Relaxed structures from a DFT study of Ge on B's site at the As core of the 90° Shockley partial in BAs (F-43m)

They can include metastable forms and reference structures, such as a clean host or a free molecule. Learned potentials proposed many of the starting structures, and made any amorphous part.

The defect in the dipole's cell (As288B287Ge, charge -1), relaxed in r2SCAN:
576
Lattice="16.5858 -16.6472 0.0114 18.557 16.6472 -0.0169 0 0 13.5337" pbc="T T T"
As 17.336 -14.205 0.029
B 19.245 -13.499 0.027
As 13.303 -11.425 0.018
As 19.155 -11.429 0.018
B 15.25 -10.73 0.019
B 21.068 -10.713 0.012
As 9.286 -8.67 0.014
As 21.031 -8.665 0.008
As 15.208 -8.649 0.015
B 17.162 -7.965 0.013
As 17.173 -5.891 0.012
B 24.895 -5.321 0.009
B 7.255 -5.17 0.011
B 13.262 -5.17 0.009
B 19.131 -5.209 0.009
As 24.901 -3.306 0.012
As 30.617 -3.19 0.015
As 7.189 -3.078 0.005
As 13.336 -3.085 0.01
As 19.205 -3.136 0.009
B 26.806 -2.61 0.017
B 21.167 -2.46 0.003
B 3.214 -2.43 0.029
B 15.348 -2.414 0.01
As 32.333 -0.361 0.01
As 15.562 -0.339 0.023
B 17.543 0.349 0.006
B 30.367 0.336 -0.002
B 0.997 0.355 0.042
As 23.744 2.316 0.001
As 17.789 2.422 0.01
As 30.016 2.417 0.012
As 6.495 2.487 0.008
As 12.062 2.555 0.024
B 25.856 2.99 -0.007
B 19.782 3.112 0.008
B 31.957 3.143 0.01
B 13.999 3.18 0.009
As 25.858 5.125 -0.001
As 14.075 5.231 0.008
As 19.89 5.188 0.007
B 16.019 5.906 0.006
B 21.877 5.867 0.01
B 27.858 5.858 0.003
As 16.05 7.968 0.007
As 21.907 7.955 0.007
B 23.876 8.65 0.009
B 12.185 8.651 0.01
B 17.992 8.662 0.005
As 12.168 10.695 0.02
As 17.972 10.734 0.005
As 23.859 10.748 0.005
B 14.089 11.399 0.005
B 19.911 11.432 0.005
As 19.836 13.508 0.008
B 15.927 14.192 0.006
As 2.995 -0.339 0.071
B 6.744 0.393 0.081
B 11.6 0.572 0.298
B 9.949 0.567 0.994
As 9.328 2.542 1.527
As 10.301 -3.004 1.592
B 7.365 5.966 1.643
As 14.422 -14.205 1.719
B 16.345 -13.497 1.72
As 16.244 -11.426 1.712
As 22.043 -11.4 1.694
B 12.301 -10.728 1.712
B 18.176 -10.734 1.709
As 18.133 -8.666 1.705
As 23.93 -8.652 1.677
As 12.26 -8.638 1.702
B 8.293 -7.962 1.709
B 20.069 -7.977 1.701
B 25.875 -8.002 1.695
B 14.226 -7.948 1.709
As 25.864 -5.974 1.7
As 14.233 -5.862 1.708
As 20.075 -5.919 1.7
As 8.29 -5.837 1.698
B 22.012 -5.254 1.693
B 27.785 -5.265 1.728
B 16.211 -5.188 1.707
B 10.279 -5.122 1.651
As 22.066 -3.201 1.693
As 27.751 -3.207 1.738
As 4.243 -3.105 1.721
As 16.286 -3.111 1.71
B 23.993 -2.565 1.694
B 29.667 -2.523 1.72
B 6.198 -2.366 1.732
B 12.382 -2.352 1.684
B 18.27 -2.428 1.703
As 24.185 -0.526 1.664
As 29.605 -0.458 1.725
As 18.448 -0.353 1.705
B 20.43 0.333 1.683
B 14.686 0.366 1.727
B 33.247 0.355 1.705
As 14.897 2.442 1.703
As 20.736 2.4 1.695
As 3.645 2.453 1.712
As 26.939 2.546 1.729
B 16.86 3.126 1.702
B 22.786 3.062 1.692
B 28.982 3.126 1.708
B 5.521 3.193 1.691
B 11.178 3.308 1.685
As 16.964 5.199 1.698
As 22.862 5.153 1.697
As 28.899 5.206 1.7
As 11.204 5.311 1.691
B 24.866 5.821 1.707
B 13.141 5.941 1.695
B 18.927 5.89 1.697
As 24.882 7.947 1.699
As 13.155 7.979 1.698
As 18.964 7.966 1.697
B 15.086 8.664 1.696
B 20.924 8.659 1.697
As 15.066 10.721 1.697
As 20.909 10.744 1.697
B 16.989 11.426 1.696
B 22.863 11.454 1.697
As 16.915 13.496 1.695
B 18.829 14.202 1.697
As 18.627 16.295 1.704
As 12.723 -0.281 1.768
B 3.97 0.375 1.774
As 6.036 -0.267 1.871
Ge 27.322 0.231 1.85
As 9.843 -0.236 3.029
B 8.351 3.277 3.25
B 9.402 -2.297 3.292
B 23.291 0.259 3.322
As 8.332 5.299 3.313
As 17.341 -14.203 3.413
B 19.249 -13.492 3.412
As 13.308 -11.426 3.405
As 19.156 -11.427 3.402
B 15.255 -10.73 3.405
B 21.074 -10.724 3.394
As 9.285 -8.671 3.402
As 15.211 -8.651 3.4
As 21.035 -8.671 3.391
B 17.165 -7.966 3.398
B 22.965 -7.99 3.377
B 11.257 -7.942 3.39
As 22.959 -5.954 3.384
As 17.176 -5.892 3.396
As 11.257 -5.827 3.372
B 24.9 -5.329 3.391
B 13.251 -5.154 3.401
B 19.133 -5.208 3.393
B 7.307 -5.11 3.4
As 24.895 -3.316 3.384
As 30.635 -3.195 3.407
As 13.304 -3.06 3.41
As 19.207 -3.137 3.392
As 7.295 -2.973 3.395
B 21.168 -2.461 3.383
B 3.198 -2.434 3.405
B 15.331 -2.406 3.407
As 21.328 -0.384 3.367
As 32.369 -0.359 3.414
As 2.977 -0.341 3.421
As 15.537 -0.332 3.446
B 30.415 0.339 3.403
B 1.004 0.357 3.404
B 11.785 0.397 3.444
B 17.538 0.352 3.417
As 23.741 2.321 3.386
As 17.792 2.424 3.395
As 30.026 2.417 3.4
As 12.025 2.483 3.372
As 6.472 2.556 3.397
B 13.974 3.145 3.391
B 19.787 3.113 3.386
B 31.966 3.144 3.395
As 25.859 5.125 3.425
As 14.063 5.211 3.386
As 19.894 5.191 3.387
B 16.011 5.894 3.388
B 21.883 5.873 3.384
B 27.86 5.856 3.397
B 10.252 5.971 3.375
As 10.251 7.994 3.384
As 16.045 7.959 3.386
As 21.915 7.966 3.385
B 12.189 8.655 3.387
B 17.988 8.656 3.387
B 23.891 8.669 3.387
As 12.177 10.694 3.396
As 17.97 10.728 3.387
As 23.886 10.782 3.384
B 14.098 11.395 3.393
B 19.907 11.427 3.387
As 19.829 13.503 3.387
B 15.942 14.191 3.392
B 26.798 -2.616 3.491
B 25.865 2.989 3.454
B 6.926 0.561 3.698
As 26.479 -0.638 3.883
B 8.569 0.557 4.405
As 9.19 2.522 4.928
As 10.287 -3.003 5.043
As 24.152 -0.558 4.952
B 7.373 5.953 5.031
As 14.423 -14.21 5.109
B 16.347 -13.5 5.107
As 16.246 -11.427 5.099
As 22.041 -11.391 5.093
B 12.293 -10.742 5.094
B 18.179 -10.733 5.095
As 18.136 -8.663 5.09
As 23.935 -8.656 5.064
As 12.256 -8.648 5.083
B 8.29 -7.962 5.093
B 14.224 -7.955 5.089
B 20.074 -7.974 5.084
B 25.872 -7.99 5.085
As 25.868 -5.961 5.091
As 14.235 -5.87 5.086
As 20.08 -5.914 5.084
As 8.288 -5.842 5.088
B 27.808 -5.313 5.112
B 16.214 -5.193 5.087
B 22.023 -5.247 5.076
B 10.272 -5.122 5.069
As 27.796 -3.287 5.135
As 22.066 -3.198 5.077
As 4.223 -3.123 5.089
As 16.295 -3.117 5.089
B 24.008 -2.58 5.072
B 29.662 -2.505 5.087
B 6.157 -2.369 5.086
B 18.28 -2.429 5.085
B 12.332 -2.345 5.123
As 18.475 -0.354 5.093
As 29.521 -0.407 5.068
B 20.452 0.337 5.07
B 3.849 0.37 5.128
B 14.567 0.374 5.149
B 33.287 0.353 5.096
As 27.012 2.33 5.15
As 14.881 2.442 5.092
As 20.735 2.407 5.075
As 3.642 2.459 5.094
B 16.855 3.123 5.084
B 22.769 3.078 5.064
B 28.977 3.091 5.103
B 5.525 3.212 5.094
B 11.128 3.178 5.059
As 11.176 5.237 5.061
As 16.962 5.198 5.081
As 22.855 5.167 5.075
As 28.891 5.179 5.087
B 13.12 5.905 5.075
B 18.928 5.886 5.079
B 24.852 5.854 5.091
As 13.144 7.957 5.076
As 18.963 7.962 5.079
As 24.874 7.963 5.082
B 15.083 8.644 5.077
B 20.923 8.653 5.078
As 15.07 10.699 5.076
As 20.904 10.736 5.077
B 16.992 11.417 5.079
B 22.855 11.441 5.076
As 16.926 13.489 5.08
B 18.842 14.2 5.084
As 18.667 16.296 5.094
As 5.8 -0.287 5.177
As 12.49 -0.257 5.244
B 27.562 0.279 5.318
As 8.674 -0.266 6.408
B 9.132 -2.327 6.668
As 21.394 -0.382 6.736
B 23.429 0.298 6.714
As 23.747 2.363 6.741
B 8.348 3.256 6.662
As 8.324 5.282 6.717
As 17.344 -14.204 6.802
B 19.252 -13.494 6.797
As 13.295 -11.44 6.789
As 19.161 -11.423 6.787
B 15.246 -10.735 6.79
B 21.075 -10.703 6.78
As 9.283 -8.677 6.784
As 15.206 -8.654 6.784
As 21.042 -8.651 6.776
B 11.256 -7.96 6.771
B 17.162 -7.965 6.782
B 22.978 -7.966 6.759
As 11.269 -5.853 6.753
As 17.175 -5.89 6.781
As 22.984 -5.918 6.768
B 24.93 -5.262 6.78
B 7.254 -5.169 6.779
B 13.26 -5.173 6.777
B 19.137 -5.205 6.777
As 24.96 -3.21 6.789
As 30.642 -3.221 6.766
As 7.187 -3.078 6.773
As 13.336 -3.086 6.778
As 19.213 -3.131 6.777
B 26.908 -2.592 6.847
B 21.183 -2.453 6.768
B 3.216 -2.431 6.798
B 15.348 -2.414 6.779
As 32.37 -0.374 6.772
As 3.005 -0.339 6.847
As 15.565 -0.339 6.793
B 30.421 0.296 6.751
B 1.015 0.355 6.823
B 6.743 0.392 6.849
B 17.55 0.35 6.776
As 17.793 2.423 6.776
As 30.012 2.373 6.792
As 6.495 2.486 6.776
As 12.062 2.554 6.791
B 25.828 3.011 6.777
B 19.788 3.112 6.771
B 31.952 3.13 6.788
B 13.998 3.181 6.775
As 25.851 5.129 6.77
As 14.075 5.231 6.772
As 19.891 5.188 6.772
B 27.844 5.846 6.771
B 10.25 5.946 6.751
B 16.019 5.906 6.772
B 21.877 5.865 6.771
As 10.251 7.975 6.757
As 16.05 7.967 6.772
As 21.906 7.954 6.772
B 12.192 8.631 6.773
B 17.993 8.66 6.771
B 23.875 8.652 6.774
As 12.184 10.665 6.784
As 17.975 10.731 6.772
As 23.857 10.749 6.771
B 14.102 11.376 6.763
B 19.913 11.429 6.773
As 19.839 13.506 6.777
B 15.944 14.18 6.768
As 27.227 -0.594 7.131
B 11.599 0.571 7.064
B 9.948 0.566 7.76
As 29.484 -0.555 8.35
As 9.328 2.54 8.294
As 23.931 -8.652 8.444
B 10.278 -5.122 8.418
As 10.3 -3.005 8.358
As 24.218 -0.41 8.444
B 7.365 5.966 8.41
As 14.42 -14.214 8.488
B 16.344 -13.5 8.488
As 16.244 -11.427 8.48
As 22.044 -11.399 8.462
B 12.261 -10.781 8.477
B 18.178 -10.73 8.477
As 12.238 -8.669 8.468
As 18.139 -8.659 8.472
B 8.29 -7.962 8.475
B 14.212 -7.967 8.475
B 20.079 -7.963 8.468
B 25.873 -8.005 8.459
As 25.868 -5.977 8.466
As 14.226 -5.873 8.475
As 20.091 -5.899 8.467
As 8.288 -5.837 8.465
B 27.805 -5.338 8.498
B 16.208 -5.194 8.473
B 22.04 -5.22 8.461
As 27.804 -3.32 8.529
As 22.105 -3.153 8.463
As 4.243 -3.106 8.49
As 16.286 -3.114 8.476
B 29.699 -2.583 8.466
B 24.057 -2.493 8.473
B 6.198 -2.366 8.501
B 12.381 -2.352 8.451
B 18.274 -2.428 8.469
As 18.469 -0.355 8.466
As 12.722 -0.281 8.535
B 20.473 0.336 8.45
B 33.241 0.346 8.473
B 3.974 0.374 8.547
B 14.685 0.368 8.493
As 26.738 2.311 8.509
As 14.897 2.444 8.469
As 20.743 2.405 8.46
As 3.649 2.453 8.481
B 28.879 2.977 8.471
B 16.862 3.127 8.469
B 22.783 3.068 8.461
B 5.523 3.194 8.459
B 11.178 3.306 8.451
As 28.833 5.118 8.462
As 16.964 5.2 8.465
As 22.86 5.159 8.463
As 11.205 5.308 8.457
B 24.861 5.832 8.473
B 13.143 5.935 8.463
B 18.929 5.889 8.465
As 13.159 7.969 8.467
As 18.964 7.965 8.465
As 24.877 7.952 8.465
B 15.088 8.66 8.465
B 20.925 8.656 8.464
As 15.069 10.715 8.467
As 20.909 10.741 8.466
B 16.991 11.42 8.464
B 22.862 11.453 8.465
As 16.916 13.487 8.464
B 18.829 14.199 8.467
As 18.625 16.291 8.478
As 6.038 -0.267 8.642
B 26.182 0.284 8.596
As 9.843 -0.236 9.796
B 8.352 3.275 10.016
B 22.968 -7.982 10.141
As 11.254 -5.832 10.137
B 9.401 -2.297 10.059
As 32.284 -0.379 10.133
B 23.327 0.287 10.144
B 30.256 0.302 10.132
As 29.978 2.379 10.148
As 12.025 2.483 10.139
B 31.934 3.119 10.149
As 8.332 5.296 10.079
B 10.252 5.966 10.14
As 10.25 7.988 10.149
As 17.341 -14.204 10.179
B 19.249 -13.492 10.178
As 13.288 -11.447 10.166
As 19.157 -11.426 10.168
B 15.242 -10.742 10.167
B 21.075 -10.722 10.159
As 9.28 -8.68 10.163
As 15.204 -8.66 10.164
As 21.038 -8.666 10.157
B 11.25 -7.95 10.154
B 17.161 -7.969 10.162
As 17.176 -5.893 10.161
As 22.967 -5.942 10.151
B 24.906 -5.311 10.15
B 13.248 -5.158 10.166
B 19.135 -5.205 10.158
B 7.307 -5.11 10.166
As 24.925 -3.286 10.158
As 30.628 -3.202 10.185
As 13.303 -3.062 10.175
As 19.214 -3.132 10.157
As 7.295 -2.974 10.162
B 26.839 -2.607 10.204
B 3.195 -2.435 10.174
B 15.33 -2.407 10.171
B 21.177 -2.45 10.153
As 21.356 -0.374 10.155
As 2.973 -0.343 10.192
As 15.54 -0.332 10.206
B 0.996 0.355 10.174
B 11.785 0.397 10.21
B 17.544 0.351 10.176
As 23.721 2.35 10.182
As 17.795 2.423 10.161
As 6.473 2.555 10.164
B 25.816 3.01 10.214
B 13.975 3.145 10.159
B 19.791 3.111 10.156
As 25.846 5.126 10.184
As 14.063 5.211 10.156
As 19.895 5.19 10.155
B 27.842 5.842 10.158
B 16.011 5.894 10.157
B 21.883 5.869 10.156
As 16.044 7.96 10.157
As 21.915 7.964 10.155
B 12.194 8.635 10.16
B 17.987 8.655 10.157
B 23.89 8.669 10.155
As 12.183 10.664 10.174
As 17.968 10.728 10.157
As 23.885 10.782 10.152
B 14.094 11.389 10.165
B 19.906 11.425 10.156
As 19.826 13.501 10.156
B 15.932 14.183 10.155
As 26.588 -0.596 10.362
B 6.927 0.56 10.465
B 8.57 0.557 11.173
As 9.191 2.522 11.695
As 23.932 -8.66 11.828
As 12.255 -8.649 11.846
B 20.071 -7.976 11.849
B 25.87 -7.996 11.845
As 20.077 -5.916 11.848
B 22.018 -5.247 11.842
B 10.272 -5.122 11.834
As 22.067 -3.194 11.843
As 10.288 -3.004 11.809
B 24.006 -2.585 11.843
B 18.278 -2.429 11.848
As 24.205 -0.555 11.803
B 20.441 0.336 11.842
B 33.217 0.351 11.84
B 11.129 3.179 11.827
As 11.176 5.238 11.829
As 16.962 5.197 11.849
As 28.885 5.18 11.845
B 7.371 5.95 11.795
B 13.12 5.905 11.848
B 18.928 5.885 11.848
As 18.963 7.962 11.847
B 15.08 8.648 11.85
B 20.923 8.652 11.847
As 20.904 10.735 11.845
B 16.986 11.422 11.849
B 22.855 11.44 11.844
As 16.914 13.495 11.85
B 18.832 14.2 11.849
As 18.629 16.292 11.846
As 14.405 -14.211 11.862
B 16.336 -13.505 11.866
As 16.24 -11.431 11.861
As 22.039 -11.393 11.859
B 12.288 -10.743 11.856
B 18.174 -10.736 11.859
As 18.132 -8.666 11.855
B 8.29 -7.964 11.856
B 14.222 -7.957 11.853
As 25.861 -5.971 11.851
As 14.234 -5.871 11.851
As 8.288 -5.843 11.853
B 27.796 -5.309 11.866
B 16.213 -5.193 11.852
As 27.769 -3.281 11.883
As 4.223 -3.124 11.856
As 16.294 -3.117 11.853
B 29.634 -2.498 11.866
B 6.157 -2.37 11.853
B 12.332 -2.345 11.888
As 18.471 -0.354 11.854
As 29.437 -0.411 11.864
As 5.8 -0.288 11.944
B 27.508 0.288 11.886
B 3.849 0.369 11.894
B 14.568 0.373 11.913
As 26.997 2.334 11.866
As 14.882 2.441 11.859
As 20.73 2.405 11.853
As 3.641 2.458 11.86
B 16.856 3.122 11.851
B 22.762 3.076 11.862
B 28.96 3.095 11.851
B 5.525 3.211 11.86
As 22.854 5.164 11.854
B 24.851 5.853 11.856
As 13.143 7.956 11.853
As 24.874 7.961 11.85
As 15.063 10.707 11.853
As 12.491 -0.257 12.009
As 8.675 -0.266 13.175
B 9.133 -2.328 13.434
As 26.462 -0.604 13.399
B 8.348 3.257 13.428
B 11.262 -7.954 13.536
B 22.962 -7.987 13.523
As 22.957 -5.952 13.533
As 11.27 -5.849 13.518
As 21.351 -0.384 13.522
B 23.33 0.247 13.515
As 8.323 5.283 13.483
B 10.25 5.949 13.517
As 10.248 7.98 13.523
